Calculated properties

In5GaSb5As [P3m1] was studied in PET-OMAD-S (machine-learned potential), where its bulk modulus equals 45 GPa.
C₇H₆As₂ [P2₁] (on the lattice of C7H6P2) was studied in MS0 (remark: doubtful), where its hole effective mass mh* harmonically averaged over directions equals 2.408 mₑ.